quartz (silicon(IV) oxide) [P3₂21, trigonal], (S_O + V_Si) complex, charge +1, spin 1/2, about C1 symmetry, nucleus: Si with 4 O at 1.59 to 1.64 Å, 2.99 Å from the atom with the most spin by PBEsol on HSE06 geometries (remark: this charge is never the stable one) -> spin density integrated over the atom's Voronoi cell 0.009 electrons
β-Si₃N₄(0001) with NH₂ at 6.0 × 10¹⁴ cm⁻² and NH at 6.0 × 10¹⁴ cm⁻², reaction Si-N-H* + Ti(NMe2)4 → Si-N-Ti(NMe2)3* + HNMe2 (next cycle's ligand exchange; following N-H* + SiCl4 → N-SiCl3* + HCl and then N-SiCl3* + NH3 → N-SiCl2(NH2)* + HCl and then N-SiCl2(NH2)* + NH3 → N-SiCl(NH2)2* + HCl and then N-SiCl(NH2)2* + NH3 → N-Si(NH2)3* + HCl; the grafted Si is bonded to one NH of the surface), 1.50 nm² cell by r2SCAN+rVV10 (remark: this method missed its lab check on barriers; includes a rearrangement after desorption) -> overall ΔE‡ including the desorption step (greatest rise from any state to any that follows it) 0.65 eV
amorphous Ga-Zn-O with Ga:Zn = 1:2, O atom (neighbours Zn at 1.94 Å (which has 5 O), Ga at 1.96 Å (3 O), Zn at 2.02 Å (4 O), Zn at 2.13 Å (4 O); 2.02 Å from the defect) at an O vacancy holding one H (charge -1; as H on metal; the missing O was bonded to 1 Ga and 2 Zn; nearest metals Zn at 1.3 Å, Zn at 2.0 Å, Ga at 2.7 Å, Ga at 3.2 Å and Ga at 3.4 Å) by LAK on r2SCAN geometries (remark: such values missed their lab check; a learned potential made the glass; metals trap two of the electrons, and in HSE06 such forms are almost never as stable as charge +1) -> ¹⁷O quadrupole coupling C_Q (eQV_zz/h) 1.46 MHz, quadrupolar asymmetry 0.30
H-passivated Si₀.₅Ge₀.₅(100)-2×1 (one H on every dimer atom) after an uptake of 4.9 HF/nm², recoil ejection of SiF3 from the surface, kick along the outward normal to the group SiF3 as a whole, which has 1 Si-Ge bond to the surface and whose Si lies 1.44 Å below the highest atom, 1.22 nm² cell at 0 K, one trajectory after a recoil of 4.797 eV, the departing fragment being the kicked atoms with any ligands that hung on them, less any that have broken away by r2SCAN molecular dynamics (remark: may be off, as the trajectory didn't conserve energy well) -> Δz_frag at t = 170.8 fs 3.51 Å, Δz_frag at t = 227.8 fs 4.00 Å
ZnTe (F-43m) with I on 3.12% of the Te sites (5.6×10²⁰ cm⁻³), periodic array of neutral dopants, at the undoped r2SCAN+rVV10 lattice, no spin-orbit coupling by LAK on r2SCAN geometries (remark: the same calculation in HSE06 missed its lab check) -> Burstein–Moss shift of the undoped host at the same electron concentration in the rigid-band approximation 0.530 eV, optical effective mass m*_opt from rigidly filling the undoped host's conduction band with as many electrons 0.254 m0, unscreened Drude plasma frequency of the pure host with equivalent rigid-band electron doping 1.74 eV
gas-phase dissociative electron attachment e⁻ + AsMe2(NEt2) → AsMe(NEt2) + CH3⁻ by CCSD(T)//ωB97X-D3(BJ) (remark: not checked against measurements) -> 0 K thermochemical threshold energy 2.54 eV
bare θ-TaN(0001), ending in Ta, Ru atom (bonded to 3 Ta of the surface) of reacted RuO4 (split into Ru (on Ta) and 4 × O (on Ta)), coverage 1.12 per nm² by PBEsol ΔSCF on r2SCAN+rVV10 geometries (remark: not checked against measurements; the surface is metastable, as it has a lower form; other products may be lower; less sure for a transition metal in a compound) -> XPS chemical shift of Ru 3d5/2 vs. Ru bonded to 4 O in RuO₄(g) (adsorbate-free surface work function added) -10.61 eV
cubic cobalt disilicide (CoSi₂) [Fm-3m, cubic], brittle cleavage along a (111) sheet of Ir solutes occupying Co lattice sites, fluorite-type structure, 2.05 Ir per nm² or 1 per 4 primitive cells of the plane, neutral cell, cut between atomic planes 1.53 Å apart, with Si outermost on both sides, with Ir on the relaxed surface after cleaving by r2SCAN meta-GGA -> q_Bader(Ir) -2.23 e, shortest Ir-Si interatomic distance 2.386 Å, height h_Ir above the highest host surface atom -0.61 Å
initially bare Ru(10-10), after adsorbing 17.4 Br per nm², reaction HBr(g) → Br(surface) + 1/2 H2(g), 0.92 nm² cell by r2SCAN+rVV10 (remark: this method missed its lab check; a lower structure may exist; a rebuilt layer, which a real surface needn't reach; its electronic state is in doubt; r2SCAN+rVV10's magnetism here may be an artefact) -> average ΔE of reaction over the coverage range from zero to the present coverage -0.84 eV
trigonal Pd₂Al₃ [P-3m1, trigonal], (Oᵢ + V_Al) complex, vacancy on the 1a Al site by r2SCAN + defect scattering theory (remark: not checked against measurements; only metastable, as the same atoms are lower as a pair) -> Δρ0,avg/c in the dilute limit 33.5 μΩ cm per at.%, Δρ0,a/c in the dilute limit 27.6 μΩ cm per at.%, residual resistivity increase per at.% of defects along [001], dilute limit 45.4 μΩ cm per at.%
hydroxylated hexagonal La2O3(0001), with 10.0 OH per nm², surface O atom (bonded to 3 La, and to Mo of the adsorbate; 0.3 Å below the adsorbate-free surface's top heavy atom) beside intact adsorbed MoF6, coverage 0.83 per nm² by PBEsol ΔSCF on r2SCAN+rVV10 geometries (remark: its lab check passed, but had no case like this; one of several forms of this termination; the surface is metastable, as it has a lower form; the substrate's O line converged slowly; a bond of the surface opens; a little less sure, as it converged slowly) -> O 1s chemical shift referenced to the substrate's own O 1s line 2.90 eV
(0001) slab in vacuum with 7 cation layers cleaved from bulk wurtzite ZnO (space group P6_3mc), 2×2 cell, with 2 × (OH⁻ added on the positive face and H⁺ added on the negative face), doped with 1 In for Zn and 1 N for O per 36 Å² cell, dopants in the outermost cation layer at the polarization's positive face by one-shot HSE06 on r2SCAN+rVV10 orbitals and geometries (remark: not checked against measurements; sensitive to the arrangement of H; the k-mesh can miss a band edge) -> ionisation energy of the positively polarised face 6.35 eV, IP (P⁻ surface) 5.40 eV, E_vac − E_CBM at the positive polar face 4.10 eV, P− surface electron affinity 3.16 eV, calculated E_gap (counting any surface states) 2.25 eV
hexagonal osmium (Os) [P6₃/mmc, hexagonal], free-standing (0001) slab, 0.65 nm thick,, 3 atomic layers, with 7.7 H atoms/nm² adsorbed in an ordered layer on the top face, 300 K, current along [1-100] by PBEsol on rescaled r2SCAN geometries (remark: not checked against measurements) -> ballistic conductance per unit width at E − EF = -0.2 eV 10.5 G₀/nm, ballistic conductance per unit width at E − EF = -0.1 eV 11.0 G₀/nm, ballistic conductance per unit width at E − EF = +0.1 eV 11.4 G₀/nm, ballistic conductance per unit width at E − EF = +0.2 eV 11.4 G₀/nm
gaseous BH2(OH), name: hydroxyborane by binary-encounter-Bethe (BEB) theory on G0W0 levels//ωB97X-D3(BJ) (remark: not checked against measurements) -> electron-impact ionization rate constant (Maxwellian EEDF, Te = 2 eV) 4e-17 m³/s, electron-impact ionization rate constant (Maxwellian EEDF, Te = 3 eV) 4.8e-16 m³/s, electron-impact ionization rate constant (Maxwellian EEDF, Te = 5 eV) 4.1e-15 m³/s, electron-impact ionization rate constant (Maxwellian EEDF, Te = 10 eV) 2.6e-14 m³/s
monoclinic ZrO2 [P21/c], Cl on O's site next to Sr on Zr's site, charge -2, spin 1/2, on the O site with 3 Zr at a mean 2.09 Å, about C1 symmetry, nucleus: Sr with 6 O at 2.28 to 2.52 Å and 1 Cl at 2.74 Å, part of the defect, 3.64 Å from the atom with the most spin by DD-PBE0 on HSE06 geometries (remark: the isotropic part lacks core polarization) -> isotropic ⁸⁷Sr hyperfine coupling constant 0.32 MHz, ⁸⁷Sr anisotropic hyperfine coupling b (A∥ = a + 2b) -0.08 MHz
transition state of the gas-phase protolysis InCp + N2H4 → In(NH2NH) + CpH, singlet path by ωB97X-D3(BJ) -> imag. freq. (abs. value) 816 1/cm, Hirshfeld group charge Q of the atoms originating from the first reactant 0.08 e
CaF₂(111) surface, ligand transfer F* + Hhfac → hfac* + HF, which hands hfac to a top Ca atom (originally bonded to 7 F), 1.52 nm² cell by rev-vdW-DF2//r2SCAN+rVV10 (remark: not checked against measurements) -> pre-reaction adsorption energy, negative for a bound state -0.66 eV, overall reaction energy, separated reactants to separated products 0.29 eV
amorphous Al3O3N, reaction Al-N + H2 → Al-H + H-N of one molecule with one Al-N bond, at one 1.85 Å bond picked as typical, with the attacked Al bonded to 2 O and 2 N, and the leaving N to 4 Al at angles of 85°, 107° and 125° to the bond by rev-vdW-DF2 on r2SCAN+rVV10 geometries (remark: barely checked against measurements; a learned potential made the glass; other bonds change too; probably about 0.2 eV too low, to judge by coupled cluster on molecules; the search is unsure in glasses with a metal; the attacked bond doesn't fully break) -> transition state energy ETS (referenced to the free gas and pristine glass) 2.62 eV
the gas-phase dissociative ionization e⁻ + MnCp(CO)(CNMe) → MnCp(CNMe) + CO⁺ + 2 e⁻, CNMe: methyl isocyanide by ωB97M-V//ωB97X-D3(BJ) (remark: not checked against measurements; a ground state's spin is unsure; spin-contaminated) -> 0 K thermochemical threshold energy 14.98 eV
hfac* + HCOOH* → Hhfac* + HCOO* on Rh(100), Hhfac: hexafluoroacetylacetone (enol), hfac: hexafluoroacetylacetonate by r2SCAN+rVV10//rev-vdW-DF2 (remark: the same calculation in rev-vdW-DF2 missed its lab check; a lower minimum lies just before the saddle; the top lies below the separated reactants or products) -> activation energy Ea (reference: reactants adsorbed separately) -0.20 eV
bare Ge(100) in the p(2×2) buckled-dimer reconstruction, Mo atom (bonded to O and 4 Cl) of intact adsorbed MoOCl4, coverage 0.78 per nm² by r2SCAN on r2SCAN+rVV10 geometries (remark: at best metastable, as a reacted form is lower) -> ground-state Bader charge of Mo 1.88 e
bare MgO(100), ordered monolayer of the sulfonic acid C8H18O3S (R-SO3H → RSO3* + H*, R = octyl, H* on a surface anion), 4.55 molecules per nm², 2 per cell by r2SCAN+rVV10 on rev-vdW-DF2 geometries (remark: not checked against measurements) -> ΔE_rxn per molecule (vs uncoated surface + gas, negative if favourable) -2.84 eV
antipolar orthorhombic (Pbca) ZrO2 with Ga on 6.25% of the cation sites and compensating vacancies on 1.56% of the O sites, clamped to the polar phase's (111) plane at 0% biaxial strain, in its own lowest orientation, one quasi-random Zr30Ga2O63 cell by HSE06 on r2SCAN+rVV10 geometries (remark: not checked against measurements) -> relative energy with respect to the ferroelectric Pca2_1 film 11.0 meV per formula unit
amorphous Ga2O3, Ga atom (neighbours O at 1.89, 1.91, 1.91, 1.96 and 2.05 Å; nearest metal Ga at 2.86 Å; 2.16 Å from the defect) at an O vacancy (charge +2; the missing O was bonded to 4 Ga; nearest metals Ga at 2.1 Å, Ga at 2.2 Å, Ga at 2.3 Å, Ga at 2.5 Å and Ga at 3.4 Å) by HSE06 ΔSCF on r2SCAN geometries (remark: not checked against measurements; a learned potential made the glass; without the cell's charged background, about 0.2 eV higher per unit of positive charge) -> Ga 2p binding energy relative to the average for gallium in the defect-free film 0.58 eV